Relaxed structures from a DFT study of the aqueous cleavage of the Si-Si bond of SiHF-Si on an edge of a ten-atom cage cut from silicon and capped with H, as on a (100) face (a cluster model of silicon) by acid hydrolysis with H3O⁺; 3 further explicit waters

They can include metastable forms and fragments. Learned potentials proposed many of the starting structures.

The reactants' complex (1 F, 24 H, 4 O and 10 Si atoms, charge +1, singlet), relaxed in B3LYP-D4 in a continuum of water:
39
pbc="F F F"
F 1.234 -2.24 0.606
Si 0.252 -2.056 -0.727
Si -1.895 -1.483 0.022
Si -3.252 -1.238 -1.882
Si -2.383 0.44 -3.275
Si -2.289 2.467 -2.094
Si -0.909 2.224 -0.211
Si -1.796 0.556 1.182
Si 1.253 1.631 -0.906
Si 1.183 -0.394 -2.093
Si -0.222 -0.164 -3.964
O 3.679 -0.87 1.368
O 1.48 2.134 3.328
O 0.566 -2.007 3.422
O 2.443 -0.25 3.538
H 0.275 -3.391 -1.379
H -2.416 -2.571 0.899
H -4.628 -0.874 -1.444
H -3.324 -2.531 -2.616
H -3.259 0.588 -4.474
H -1.753 3.538 -2.979
H -3.66 2.863 -1.668
H -0.847 3.511 0.542
H -3.171 0.937 1.608
H -0.958 0.413 2.403
H 2.148 1.503 0.276
H 1.806 2.692 -1.791
H 2.55 -0.814 -2.513
H 0.341 0.886 -4.858
H -0.262 -1.446 -4.72
H 0.509 2.114 3.311
H 4.453 -1.438 1.511
H 3.023 -1.437 0.924
H 1.736 2.525 2.476
H 0.729 -2.782 3.984
H 0.652 -2.331 2.507
H 1.679 -0.932 3.552
H 2.045 0.688 3.439
H 2.987 -0.461 2.696

The products' complex (1 F, 24 H, 4 O and 10 Si atoms, charge +1, singlet), relaxed in B3LYP-D4 in a continuum of water:
39
pbc="F F F"
F 0.907 -1.716 3.644
Si 1.023 -0.745 2.334
Si -0.745 0.789 2.519
Si -0.173 3.028 2.042
Si -0.628 3.836 -0.126
Si -2.532 2.849 -1.079
Si -2.308 0.512 -1.017
Si -2.528 -0.054 1.247
Si -0.295 -0.145 -2.038
Si 1.569 1.064 -1.278
Si 1.187 3.359 -1.533
O 0.864 -4.506 -1.338
O -0.801 -3.553 0.217
O 2.761 -2.703 -0.504
O 0.818 -1.712 1.015
H 2.41 -0.23 2.359
H -1.124 0.753 3.962
H 1.271 3.228 2.347
H -0.952 3.854 3.007
H -0.82 5.311 -0.014
H -2.677 3.336 -2.479
H -3.757 3.24 -0.327
H -3.434 -0.115 -1.769
H -2.605 -1.527 1.441
H -3.8 0.541 1.742
H -0.084 -1.61 -1.91
H -0.437 0.163 -3.49
H 2.803 0.589 -1.963
H 2.388 4.14 -1.128
H 0.859 3.695 -2.945
H 1.114 -5.419 -1.123
H 1.764 0.859 0.181
H 1.651 -3.946 -1.121
H -0.126 -4.025 -0.482
H -1.553 -3.181 -0.279
H 3.529 -3.059 -0.028
H 3.129 -2.103 -1.173
H 1.605 -2.027 0.485
H -0.271 -2.773 0.601

An intermediate (1 F, 24 H, 4 O and 10 Si atoms, charge +1, singlet), relaxed in B3LYP-D4 in a continuum of water:
39
pbc="F F F"
F 2.312 1.879 0.806
Si 1.631 0.857 -0.555
Si 0.469 -0.421 1.054
Si -1.851 -0.172 0.773
Si -2.595 -1.212 -1.195
Si -2.036 -3.491 -1.13
Si 0.291 -3.738 -0.948
Si 0.984 -2.714 1.041
Si 1.383 -2.604 -2.684
Si 0.837 -0.323 -2.582
Si -1.474 -0.219 -2.999
O -0.439 3.813 0.408
O 0.003 2.111 4.255
O 1.119 3.372 2.491
O 0.901 2.356 -1.072
H 3.047 0.554 -0.912
H 0.771 0.039 2.447
H -2.197 1.279 0.726
H -2.558 -0.748 1.953
H -4.077 -1.065 -1.316
H -2.703 -4.157 0.025
H -2.524 -4.16 -2.37
H 0.648 -5.187 -0.928
H 2.453 -2.9 1.222
H 0.314 -3.349 2.212
H 1.011 -3.205 -3.998
H 2.852 -2.807 -2.519
H 1.48 0.282 -3.8
H -1.884 -0.889 -4.268
H -1.919 1.204 -3.104
H -1.308 3.39 0.542
H 0.04 3.792 1.291
H 0.141 3.178 -0.249
H 0.458 2.21 5.113
H 0.546 2.693 3.47
H 1.699 4.079 2.821
H 1.669 2.773 1.896
H 0.456 2.338 -1.933
H 0.05 1.163 4.017

An intermediate (1 F, 24 H, 4 O and 10 Si atoms, charge +1, singlet), relaxed in B3LYP-D4 in a continuum of water:
39
pbc="F F F"
F 1.352 1.816 2.588
Si 1.929 0.595 1.662
Si 0.692 -1.356 2.03
Si -1.652 -1.083 1.96
Si -2.786 -1.881 0.056
Si -1.736 -3.801 -0.782
Si 0.451 -3.222 -1.402
Si 1.625 -2.984 0.612
Si 0.503 -1.299 -2.756
Si -0.645 0.577 -1.913
Si -2.814 -0.282 -1.663
O 2.52 3.507 -0.55
O -1.186 2.743 0.367
O 0.738 4.297 1.13
O 1.902 1.129 0.091
H 3.36 0.494 2.022
H 1.051 -1.706 3.437
H -1.963 0.359 2.178
H -2.165 -1.815 3.153
H -4.166 -2.225 0.516
H -1.707 -4.9 0.225
H -2.503 -4.296 -1.961
H 1.078 -4.366 -2.132
H 3.05 -2.616 0.376
H 1.615 -4.285 1.338
H -0.012 -1.753 -4.087
H 1.949 -0.991 -2.981
H -0.761 1.387 -3.183
H -3.429 -0.942 -2.856
H -3.772 0.792 -1.257
H 2.382 2.503 -0.341
H 1.881 3.978 0.093
H 3.435 3.752 -0.313
H -0.823 2.004 -0.283
H -1.537 2.289 1.158
H 0.489 5.231 1.238
H 1.024 3.983 2.008
H 1.054 1.009 -0.445
H -0.423 3.359 0.665

An intermediate (1 F, 24 H, 4 O and 10 Si atoms, charge +1, singlet), relaxed in B3LYP-D4 in a continuum of water:
39
pbc="F F F"
F 0.709 -2.146 0.941
Si -0.218 -1.477 -0.376
Si 1.597 -0.54 -1.537
Si 3.072 0.207 0.133
Si 1.981 1.76 1.52
Si 1.319 3.59 0.204
Si -0.161 2.873 -1.474
Si 0.974 1.322 -2.821
Si -2.049 1.961 -0.42
Si -1.419 0.109 0.874
Si 0.069 0.845 2.536
O -1.512 -0.788 -2.19
O -2.078 -2.259 4.026
O -0.024 -3.309 3.124
O -0.547 -2.026 -4.381
H -0.828 -2.76 -0.779
H 2.27 -1.565 -2.387
H 4.245 0.88 -0.493
H 3.585 -0.936 0.937
H 2.926 2.227 2.577
H 0.655 4.613 1.061
H 2.517 4.225 -0.414
H -0.571 4.047 -2.301
H 0.165 0.936 -4.007
H 2.215 1.977 -3.327
H -3.108 1.61 -1.402
H -2.613 3 0.49
H -2.62 -0.517 1.505
H 0.45 -0.273 3.441
H -0.578 1.898 3.368
H -0.919 -2.843 3.492
H -1.225 -1.255 -3.02
H -2.451 -1.009 -2.088
H -1.851 -1.484 4.568
H -0.209 -4.249 2.94
H 0.252 -2.876 2.264
H -2.649 -1.917 3.317
H -1.195 -2.499 -4.927
H -0.172 -1.353 -4.972
